First-principles data

DFT-PBEsol gives the (11-20) surface of In2Ga3As5 (space group R3m) (4.1 Å film) a surface energy of 0.5 J/m2. SevenNet-l3i5 (machine-learned potential) predicts that In2PSb(11-20) surface (space group R3m) (8.8 Å film) has a surface energy of 0.3 J/m2.